Simulation summary

Compound  Case  Theory  Zr-O Wiberg bond order (bond to the leaving group)  net atomic charge of the zirconium centre from intrinsic atomic orbitals [e]  Partial charge on the leaving oxygen from intrinsic atomic orbital analysis [e]  Zr-F WBO (bond being formed)
second saddle point along the reaction coordinate for Zr–O cleavage by HF$_2$⁻ in water (ZrO$_2$ modeled as a Zr(OH)$_3$-OZr(OH)$_3$ cluster)  no further explicit waters, etchant at 1 mol/L, a path on which the metal first binds the new group; at this point: Zr-F forms  ωB97M-V/SMD//B3LYP-D4  0.98  1.84  -0.85  0.05